| compound | symmetry | case | theory | result | experimental value |
|---|---|---|---|---|---|
| Zr3GeO8 | #121 | - | r²SCAN | density 5.97 g/cm³; cohesive energy 6.91 eV/atom | - |
| In4S | #87 | - | r2SCAN+rVV10 | density 6.73 g/cm³; energy above competing phases 145 meV/atom; cohesive energy 2.87 eV/atom; states at Fermi level 0.42 per eV per atom | - |
| potassium metastannate | #36 | spin polarisation off | r2SCAN+rVV10 | density 3.94 g/cm³; cohesive energy 4.14 eV/atom | K2SnO3 (Pnma): density = 3.83 g/cm³ (X-ray density, X-ray diffraction) |
| Al3BN4 | Cm | - | r2SCAN+rVV10 | density 3.32 g/cm³; energy above competing phases 251 meV/atom; cohesive energy 5.95 eV/atom | - |
| Si2BAs | #160 | - | r²SCAN | density 3.48 g/cm³; energy above competing phases 193 meV/atom; cohesive energy 4.52 eV/atom | - |
| Cs2Tb6N2Te7 | #12 | - | r2SCAN+rVV10 | density 6.40 g/cm³; energy above competing phases -8 meV/atom | - |
| In4As3Te | #121 | - | r²SCAN | density 5.34 g/cm³; energy above competing phases 104 meV/atom; states at Fermi level 0.29 per eV per atom | - |
| Ca4Ti3O10 | Pbca | - | r2SCAN+rVV10 | density 3.91 g/cm³; energy above competing phases 8 meV/atom; cohesive energy 6.54 eV/atom | - |
| chalcopyrite BeGeAs2 | - | - | r²SCAN | density 4.86 g/cm³; energy above competing phases -66 meV/atom; cohesive energy 3.60 eV/atom | - |
| Hf2GaSi | #38 | - | r²SCAN | density 10.69 g/cm³; energy above competing phases 9 meV/atom; cohesive energy 5.81 eV/atom; states at Fermi level 0.38 per eV per atom | - |
| Y2ZrO5 | #62 | - | r²SCAN | density 5.08 g/cm³; energy above competing phases 77 meV/atom; cohesive energy 7.29 eV/atom | - |
| ScMoO4 | #2 | spin polarisation off | r2SCAN+rVV10 | density 4.99 g/cm³; cohesive energy 6.44 eV/atom | - |
| Ca2Bi | #139 | - | r2SCAN+rVV10 | density 4.91 g/cm³; energy above competing phases -6 meV/atom; cohesive energy 3.26 eV/atom | - |
| AgBe2GaS4 | I-42m | - | r²SCAN | density 3.79 g/cm³; energy above competing phases 75 meV/atom; cohesive energy 3.99 eV/atom | - |
| AgV3O8 | #11 | - | r²SCAN | density 4.32 g/cm³; energy above competing phases -10 meV/atom; cohesive energy 5.53 eV/atom | - |
| V3Fe3C | #227 | - | r²SCAN | density 6.90 g/cm³; energy above competing phases 98 meV/atom; cohesive energy 5.30 eV/atom; states at Fermi level 0.72 per eV per atom | - |